DFT results

one Mo atom on free-standing monolayer 1H-MoS2 with a vacancy of one Mo and three of its S neighbours (cut from the upper face) / r2SCAN+rVV10 (remark: this method missed its lab check; a lower path may be missing) / penetration transition-state energy vs. free atom -5.42 eV / relative energy of the pass-through transition state (zero: Mo atom in its bulk) 0.57 eV / energy change from an adatom on the pristine sheet to the transition state for crossing the sheet -4.24 eV
Ru_2/θ-TaN(0001) with 1 ML NH occupying the next N sites, unreacted with the surface / PBEsol (remark: the same calculation in r2SCAN+rVV10 missed its lab check; rests on an intact structure that is metastable against reacting with the surface; an idealized termination; the flat form isn't level) / energy of the heaped or upright form less the flat-lying form -0.46 eV
Al(acac)Cl2(ads) on NiAl(110) terminated by a mixed Al/Ni layer, acac: acetylacetonate / detailed balance with unit sticking on r2SCAN+rVV10//rev-vdW-DF2 (remark: the same calculation in rev-vdW-DF2 missed its lab check on binding energies) / log10 k_des(200 °C) in s⁻¹ 6.3 / log10 k_des(300 °C) in s⁻¹ 8.2 / log10 k_des(400 °C) in s⁻¹ 9.6
(331) cubic Cu surface in Fm-3m, no. 225, unreconstructed, vicinal to (111) / RPBE on rescaled PBEsol geometries (remark: not checked against measurements) / work function 4.24 eV; vs measured: Cu (Fm-3m): work function 4.7 eV (approximate value, photoelectric)
gaseous GaCl(NH2)⁻, singlet, anion of: amidochlorogallium / ωB97X-D3(BJ) / Ga–Cl separation 2.416 Å / Ga–N separation 1.914 Å / θ_Cl-Ga-N 93 °
Si0.5Ge0.5(100)(2×1) at 1 ML Cl coverage (one Cl on each dimer atom), SiH2Cl2 adsorbed, 1.22 nm² cell / r2SCAN+rVV10 (remark: one random arrangement of the alloy) / supercell dipole moment change due to adsorption, positive when the positive end points to the vacuum 0.14 e Å / zero-point vibrational energy correction to E_ads 0.01 eV / adsorption entropy ΔS_ads at 250 °C and 1 bar, harmonic approximation -141 J/(mol K)
cristobalite-like GeSe2 in I-42d, no. 122, F at an interstitial site / r2SCAN+rVV10 with HSE06 band edges (remark: a lower state may be missing) / E(+/−) - E_VBM 0.95 eV / E_CBM - E(+/−) 1.42 eV
Ir(100) with one top-layer Ir atom replaced by Ge / RPBE on rescaled rev-vdW-DF2 geometries (remark: the same calculation in rev-vdW-DF2 missed its lab check on pure metals; the real surface reconstructs, unlike this one) / ΔE_sub (Ge from Ge(s), Ir to Ir(s)) -1.06 eV / impurity segregation energy, E(this site) − E(same site type 3.8 Å deep) -1.60 eV
an extra H atom in amorphous Ir45Ta55, in one cell, at the highest saddle of the easiest endless path, with nearby atoms Ir 1.70, Ta 1.86, Ta 1.86 Å away, without zero-point energy / PBEsol on rescaled r2SCAN geometries (remark: the same calculation in r2SCAN missed its lab check on diffusion barriers; for H in metallic glasses such barriers are mostly above the measured ones; a learned potential made the glass) / activation energy for permeation per atom relative to H2 gas 0.41 eV / activation energy of the diffusion coefficient 0.91 eV
ZrF4 in the amorphous phase, reaction Zr* + 4 F* + 2 HCl(g) → Zr vacancy + ZrF2Cl2(g) + 2 HF(g) at a top Zr atom (originally bonded to 6 F), 1.39 nm² cell / RPBE//r2SCAN+rVV10 (remark: r2SCAN+rVV10 missed its lab check on which materials etch; one site of one small amorphous model) / net reaction energy per atom removed 1.81 eV
amorphous SiO2, one CO2 molecule, at one cell's bottleneck, in a ring of 9 Si and 9 O atoms, centred 2.4 Å from the nearest atom of the undisturbed glass, closest contact C to O 2.53 Å / r2SCAN+rVV10 (remark: a learned potential made the glass) / length of the diffusive jump over the energy barrier 3.3 Å / maximum displacement of any glass atom between the initial and final states of the hop 0.3 Å / ΔE‡ for that one hop from the shallower to the deeper site (coarser settings) 0.17 eV / activation energy for that single hop out of the deeper well (coarser computational settings) 0.30 eV
hydroxylated monoclinic ZrO2(-111) surface (4.5 bridging OH/nm²), surface Zr atom (bonded to 6 O, and to Cl of the adsorbate; 1.5 Å below the adsorbate-free surface's top heavy atom) beside intact adsorbed MoO2Cl2, coverage 0.75 per nm² / PBEsol ΔSCF on r2SCAN+rVV10 geometries (remark: its lab check passed, but had no case like this; its calibration, in a metal, may not carry over; a bond of the surface opens; less sure for a transition metal in a compound) / Zr 3d5/2 BE (vs. E_vac of the adsorbate-free surface, one-point calibration to experiment) 185.90 eV